{"compound": "perovskite-type CaTiO3 in which strontium replaces 6 of the calcium atoms and zirconium replaces 6 of the titanium atoms in 8 formula units", "system": "single stress-free SQS cell, P1, axes a_pc ≤ b_pc ≤ c_pc", "method": "r2SCAN+rVV10", "remark": "not checked against measurements", "unit cell parameter a [Å]": 4.017, "unit-cell edge length b [Å]": 4.026, "unit-cell dimension c [Å]": 4.060, "volume per formula unit [Å³]": 65.65}
{"compound": "amorphous In-Ga-Zn oxide (In:Ga:Zn = 3:1:2)", "system": "O atom (bonded to 3 In; 2.87 Å from the defect) at an O vacancy with one H 3.6 Å away (charge -1; as H on metal; the missing O was bonded to 3 In and 1 Ga; the metals nearest to the vacant site are Zn at 1.5 Å, Ga at 1.6 Å, In at 2.5 Å, Zn at 2.8 Å and Zn at 3.5 Å)", "method": "r2SCAN meta-GGA", "remark": "not checked against measurements; a learned potential made the glass; it may ionize in a larger cell; metals trap two of the electrons, and in HSE06 such forms are almost never as stable as charge +1; without the cell's charged background, about 0.2 eV higher per unit of positive charge; with the core hole its sign may differ", "initial-state O 1s core-level binding energy shift relative to the O average in the defect-free film [eV]": -0.47, "initial-state contribution to the O 1s binding energy shift, referenced to the same atom with no defect present [eV]": -0.11}
{"compound": "OH-terminated α-cristobalite SiO2(101) with 4.9 OH nm⁻² as single silanols", "system": "reaction O-Zr(C5H5)(OH)2* + H2O → O-Zr(OH)3* + CpH (co-reactant's ligand exchange; following O-H* + ZrCp(NMe2)3 → O-Zr(C5H5)(NMe2)2* + HNMe2 and then O-Zr(C5H5)(NMe2)2* + H2O → O-Zr(C5H5)(NMe2)(OH)* + HNMe2 and then O-Zr(C5H5)(NMe2)(OH)* + H2O → O-Zr(C5H5)(OH)2* + HNMe2; the grafted Zr is bonded to one O of the surface), lateral cell size 1.63 nm²", "method": "transition-state theory on RPBE//r2SCAN+rVV10", "remark": "r2SCAN+rVV10 missed its lab check on barriers; a higher saddle may lie on the way; a lower path may exist", "log10 of the number of barrier crossings per second per free site from the gas at 1 Torr and 100 °C": -7.1, "log10 of the number of barrier crossings per second per free site from the gas at 1 Torr and 200 °C": -5.2, "log10 of the number of barrier crossings per second per free site from the gas at 1 Torr and 300 °C": -3.9, "log10 of the number of barrier crossings per second per free site from the gas at 1 Torr and 400 °C": -3.0}
{"compound": "orthorhombic (Pca2_1) ZrO2(001) ferroelectric capacitor with Mo(110) electrodes at zero bias", "system": "8 cation planes thick, bcc Mo strained to fit the film, abrupt single-domain model, polarization counted from cubic fluorite, with 1/2 O removed and 1/2 F added for each outermost cation at its top interface, polarized away from the top interface", "method": "r2SCAN+rVV10", "remark": "not checked against measurements", "film-center-to-bulk ratio of out-of-plane polarization [%]": 99}
{"compound": "amorphous indium gallium zinc oxide with an atomic ratio of In:Ga:Zn = 2:1:3", "system": "O atom (bonded to 1 In and 2 Ga; 3.38 Å from the defect) at an O vacancy holding one H (charge +1; as H on metal; the missing O was bonded to 3 In; nearest metals In at 2.1 Å, In at 2.2 Å, In at 2.6 Å, Ga at 2.7 Å and Ga at 3.2 Å)", "method": "LAK on r2SCAN geometries", "remark": "such values missed their lab check; a learned potential made the glass", "nuclear quadrupole coupling constant C_Q of ¹⁷O [MHz]": 3.91}
{"compound": "Si2N2O", "space_group": "Cmc21", "system": "Bi on Si's site, net spin 1 μB at charge 0 and 0 μB at charge -1", "method": "DD-r2SCAN", "remark": "such values missed their lab check", "vertical transition energy for radiative electron capture, initial charge state 0 [eV]": 3.50, "vertical defect-to-conduction-band transition energy, initial charge -1 [eV]": 5.85, "vertical PL energy, valence band hole captured by the defect at q = -1 [eV]": 2.19, "vertical photoionization energy for hole emission from charge state 0 [eV]": 4.54}
{"compound": "reaction Rh(C2H4)2(Cp)* → Rh(cyclo[CCHCHCHCH])(C2H4)2* + H* on Rh(211) precovered with 7.3 CO per nm²", "system": "lateral cell area: 1.78 nm²", "method": "rev-vdW-DF2", "remark": "this method missed its lab check on clean surfaces' barriers; the clean surface was searched harder than the layer; the clean surface's value is doubtful", "TS energy shift, covered minus clean surface, gas-referenced [eV]": 1.40}
{"compound": "reaction Ru(PhEt)(chd)* → Ru(PhEt)* + chd* on Ru(0001) precovered with 0.6 PhEt per nm²", "system": "1.59 nm² cell, PhEt: ethylbenzene, chd: 1,3-cyclohexadiene", "method": "harmonic transition-state theory on RPBE//rev-vdW-DF2", "remark": "the barrier may be too high, as the path starts above the reactants' lowest state; may be too fast, as any rise to the separated fragments isn't counted; further bonds break past the saddle; the reactant is unbound in this method, so this means little", "base-10 logarithm of the forward reaction rate constant in s⁻¹ at 200 °C": -27.9, "base-10 logarithm of the forward reaction rate constant in s⁻¹ at 300 °C": -20.4, "base-10 logarithm of the forward reaction rate constant in s⁻¹ at 400 °C": -15.2}
{"compound": "amorphous indium gallium zinc oxide with an atomic ratio of In:Ga:Zn = 3:1:1", "system": "O atom (bonded to 3 In and 1 Zn; 3.21 Å from the defect) at interstitial H (charge -1; as a hydroxyl; nearest metals Zn at 2.6 Å, In at 2.9 Å, In at 2.9 Å, Ga at 3.0 Å and In at 3.1 Å)", "method": "LAK on r2SCAN geometries", "remark": "such values missed their lab check; a learned potential made the glass; it may ionize in a larger cell; metals trap two of the electrons, and in HSE06 such forms are almost never as stable as charge +1", "nuclear quadrupole coupling constant C_Q of ¹⁷O [MHz]": 1.42}
{"compound": "ZnO", "system": "Cr_Zn, most favourable atomic arrangement for each defect charge", "method": "HSE06 hybrid DFT", "remark": "not checked against measurements", "relaxation volume of the defect with charge +1, electron chemical potential at the VBM [Å³]": 1.9, "V_rel (q = +1, E_F = CBM) [Å³]": 4.5, "dE_f/dε_∥ ((001) biaxial strain, tension positive, charge state +1, E_F = E_VBM) [meV/%]": -68, "lowest slope of formation energy vs. tensile strain among defect orientations, uniaxial stress along [100], charge +1, Fermi level at the valence band maximum [meV/%]": -46, "upper limit over orientations of the formation energy vs. tensile strain slope, uniaxial stress along [100], charge +1, Fermi energy at the valence band edge [meV/%]": -6}
{"compound": "titanium diffusion along the coincidence-site-lattice interface between iridium (111) and nitrogen-terminated TiN(111)", "system": "surface cell ratio 16:13, misorientation 13.9°, ε1 = 0.8% and ε2 = 0.8% in TiN", "method": "r2SCAN meta-GGA", "remark": "this method missed its lab check; an idealized interface", "E_segr vs the solute in its ground-state site in bulk Ir (<0 = bound) [eV]": -1.37}
{"compound": "ferroelectric orthorhombic HfO2", "system": "nearest-neighbor Ta_Hf–H_i pair, charge -3, spin 1/2, about C1 symmetry, nucleus: Ta with 1 H at 1.79 Å and 6 O at 2.11 to 2.35 Å, part of the defect and with the most spin", "method": "HSE06 hybrid DFT", "remark": "the electron may be partly the host's own", "Voronoi spin population of the atom [electrons]": 0.660, "l = 0 projected spin population in the atom's PAW sphere [electrons]": 0.108, "N_d↑ − N_d↓ in the atom's PAW sphere [electrons]": 0.636, "N_f↑ − N_f↓ in the atom's PAW sphere [electrons]": 0.001}
{"compound": "CuAl2", "space_group": "I4/mcm", "system": "Y migration by the vacancy mechanism, on Al's site, paired with a vacancy of Al", "method": "optB86b-vdW on r2SCAN geometries", "remark": "not checked against measurements; an upper bound; activation energies built on it missed their lab check", "migration barrier within the (110) plane [eV]": 2.00, "upper bound on the migration barrier for three-dimensional diffusion [eV]": 2.39, "highest saddle-point energy for solute jumps, relative to the most stable solute–vacancy pair [eV]": 1.72}
{"compound": "bare Si(111), with adatoms and rest atoms (2×2)", "system": "C atom (in C5H7O2; bonded to H and 2 C) of reacted acetylacetone (enol) (split into C5H7O2 (on Si) and H (on Si)), coverage 0.65 per nm²", "method": "HSE06 ΔSCF on r2SCAN+rVV10 geometries", "remark": "not checked against measurements; the real surface's full reconstruction is left out; other products may be lower; less sure, as electrons probably drifted into a level that the hole pulls down", "C 1s binding energy shift relative to C bonded to H and 2 C in gas-phase acetylacetone [eV]": -0.25}
{"compound": "the gas-phase protolysis TaH3Cp2 + HI → TaH2Cp2I + H2", "method": "PW6B95-D3(BJ)//ωB97X-D3(BJ)", "remark": "the same calculation in ωB97M-V missed its lab check on transition metals' reaction enthalpies", "enthalpy of reaction at 298 K [kJ/mol]": -104.9}
{"compound": "gas-phase ligand exchange SnCl2 + Si(CH3)3(N(CH3)2) → Sn(N(CH3)2)Cl + SiCl(CH3)3", "method": "PBE0-D3(BJ)//ωB97X-D3(BJ)", "remark": "not checked against measurements", "enthalpy of the singlet transition state relative to the separated reactants at 298 K [kJ/mol]": 49.2}
{"compound": "bare rutile TiO2(110)", "system": "ordered monolayer of the thiol C6HF5S (R-SH → RS* + H*, R = pentafluorophenyl, H* on a surface anion), 2.61 molecules per nm², 1 per cell", "method": "rev-vdW-DF2", "remark": "this kind of calculation missed its lab check; sensitive to the slab's thickness; such changes were mostly too negative", "ΔΦ (vacuum level shift, no band bending) [eV]": 0.41}
{"compound": "clean In0.5Ga0.5As(110)", "system": "F atom (bonded to Ga of the surface) of reacted ClF3 (split into Cl (on As and In), F (on Ga), F (on In) and F (on Ga and In)), θ = 0.69 nm⁻²", "method": "r2SCAN ΔSCF on r2SCAN+rVV10 geometries", "remark": "its lab check passed, but had no case like this; the alloy is an ordered stand-in; other products may be lower", "F 1s core-level binding energy (CLBE, from the surface's pre-adsorption vacuum level, aligned to one measured peak) [eV]": 688.42}
{"compound": "aqueous Si-O scission with HF as the etching species (Si(OH)3-OSi(OH)3 cluster for SiO2)", "system": "4 additional explicit water molecules, 1 M etchant, associative mechanism", "method": "ωB97M-V/SMD//B3LYP-D4", "remark": "this method missed its lab check", "gas-phase electronic energy component of the Gibbs free energy of activation at 25 °C [kJ/mol]": -27.1, "continuum solvation contribution to ΔG‡ at 25 °C [kJ/mol]": -0.7, "vibrational zero-point term in the activation Gibbs energy at T = 25 °C [kJ/mol]": 19.9, "finite-temperature enthalpy correction to the Gibbs free energy barrier (without ZPVE) at 25 °C [kJ/mol]": -7.4, "entropic barrier −TΔS‡ at 25 °C [kJ/mol]": 72.0}
{"compound": "amorphous indium-gallium oxide (3:1 In:Ga)", "system": "O atom (bonded to 4 In; 2.91 Å from the defect) at interstitial H (charge +1; as a hydroxyl; nearest metals In at 2.4 Å, In at 2.4 Å, In at 2.8 Å, In at 2.9 Å and In at 2.9 Å)", "method": "LAK on r2SCAN geometries", "remark": "such values missed their lab check; a learned potential made the glass", "nuclear quadrupole coupling constant C_Q of ¹⁷O [MHz]": -2.29}
{"compound": "otherwise clean AlAs(110)", "system": "reaction Cl* + H* → HCl(g) (recombinative desorption) at two top atoms that face each other across a trough (Al-Cl and As-H), 1.36 nm² cell", "method": "r2SCAN+rVV10", "remark": "not checked against measurements", "energy of reaction including desorption of the gaseous product [eV]": 1.53}
{"compound": "polar orthorhombic (Pca21) HfO2 with S on 1.56% of the anion sites", "system": "zero stress, Hf32O63S supercell, homogeneous switching with the polar and spacer layers exchanging roles", "method": "r2SCAN+rVV10", "remark": "this method missed its lab check; real films switch at far lower fields", "ideal coercive field from the steepest point of the switching energy profile, forward [MV/cm]": 14.3, "intrinsic E_c from the steepest slope of the path (backward) [MV/cm]": 13.3}
{"compound": "excess boron atom in a-WSi2", "system": "average over simulation cells, zero-point energy not included", "method": "PBEsol on rescaled r2SCAN geometries", "remark": "not checked against measurements; a site's energy may be too low, if the glass itself settled; the glass itself settled at a site, which makes this unsure; a most stable site has a host atom moved to another place, and a lower one may have been missed; for H in metallic glasses such barriers are mostly above the measured ones; a learned potential made the glass", "diffusion activation energy [eV]": 1.88}
{"compound": "4H-SiC", "system": "nearest-neighbor S_C–Ti_Si pair, polytype 4H, total charge Q = +2, local symmetry C_3v", "method": "PBEsol at r2SCAN's lattice", "average distance between the defect S atom and 3 neighboring Si atoms [Å]": 2.190}
{"compound": "interstitial H near the interface of pseudomorphic Si on Si0.75Ge0.25(001)", "system": "4.1 Å into the Si from interface 1, bonded to 2 Si at charge +1, bonded to 1 Si at charge -1, Fermi level at the VBM of Si0.75Ge0.25, against H2 molecules", "method": "HISS", "remark": "one site in one model; not checked against measurements", "E_form(q = +1) [eV]": 0.87, "E_form(q = 0) [eV]": 1.80, "E_form(q = -1) [eV]": 2.54}
{"compound": "amorphous indium gallium zinc oxide with an atomic ratio of In:Ga:Zn = 1:3:6", "system": "Zn atom (bonded to 4 O and 1 H; to 5 O without the defect; 1.87 Å from the defect) at an O vacancy holding one H (charge -1; as H on metal; the missing O was bonded to 2 Ga and 2 Zn; nearest metals Zn at 1.8 Å, Zn at 2.2 Å, Ga at 2.7 Å, Ga at 3.1 Å and Ga at 3.4 Å)", "method": "r2SCAN meta-GGA", "remark": "such values missed their lab check; a learned potential made the glass; it may ionize in a larger cell; metals trap two of the electrons, and in HSE06 such forms are almost never as stable as charge +1; the sign means little, as η is near 1", "C_Q (e²qQ/h) of ⁶⁷Zn [MHz]": -14.4, "electric field gradient asymmetry parameter": 0.90}
{"compound": "In-site P near the Al2O3/InP(001) interface with indium-terminated InP", "system": "8.6 Å into the InP from interface 2, the lower cation-terminated (001) face of InP against Al2O3, at a site bonded to 4 P", "method": "HSE06 hybrid DFT", "remark": "one site in one model; shallow levels aren't counted; a stable charge may be missing", "energetically favoured charge state with E_F at the top of the InP valence band [e]": 1, "lowest-energy charge state with the Fermi level at the InP CBM [e]": 0.00}
{"compound": "NbSi2", "space_group": "No. 180", "system": "W_Si", "method": "optB86b-vdW on r2SCAN geometries", "remark": "not checked against measurements", "dissolution energy of W with elemental bulk W and Si as reference states [eV]": 2.61}
{"compound": "amorphous indium-zinc oxide (1:2 In:Zn)", "system": "O atom (bonded to 1 In and 4 Zn; 2.72 Å from the defect) at an O vacancy (charge 0; the missing O was bonded to 3 Zn; nearest metals Zn at 1.5 Å, Zn at 1.7 Å, Zn at 1.7 Å, Zn at 2.9 Å and Zn at 3.2 Å)", "method": "r2SCAN meta-GGA", "remark": "not checked against measurements; a learned potential made the glass; with the core hole its sign may differ", "initial-state O 1s core-level binding energy shift relative to the O average in the defect-free film [eV]": 0.07, "initial-state contribution to the O 1s binding energy shift, referenced to the same atom with no defect present [eV]": 0.09}
{"compound": "clean a-InGaZnO4 slab", "system": "C atom (in C5HF6O2; bonded to 3 F and C; one of 2 alike) of reacted hexafluoroacetylacetone (enol) (split into C5HF6O2 (on In and Zn) and H (on O)), θ = 0.86 nm⁻²", "method": "r2SCAN ΔSCF on r2SCAN+rVV10 geometries", "remark": "not checked against measurements; one small patch, and a learned potential made the glass; other products may be lower; less sure, as electrons probably drifted into a level that the hole pulls down", "C 1s chemical shift relative to C bonded to 3 F and C in gas-phase Hhfac, mean of 2 such atoms [eV]": -0.81, "final-state (screening) part of the C 1s shift (relative to C bonded to 3 F and C in gaseous Hhfac, a mean over 2 such atoms) [eV]": -1.13}
{"compound": "Si dangling bond with three Si back-bonds in the near-interface region of Si(001) covered by Al2O3", "system": "0.5 Å into the Si from interface 2, the lower (001) face of Si against Al2O3, total charge 0, reaction: Si-H → bare Si + H on a nearby anion", "method": "r2SCAN meta-GGA", "remark": "one path at one site in one model; the same calculation in HSE06 missed its lab check", "forward activation energy [eV]": 1.83, "reverse activation energy [eV]": 0.76, "ΔE_rxn [eV]": 1.07}
{"compound": "ZrO2, tetragonal, S.G. P42/nmc, cation sites 3.12% Zn and 3.12% Mo", "system": "stress-free, Zr30ZnMoO64 SQS supercell, one configuration", "method": "r2SCAN meta-GGA", "remark": "the same calculation in r2SCAN+rVV10 missed its lab check", "ΔE relative to the polar Pca2_1 phase [meV per formula unit]": 8.5}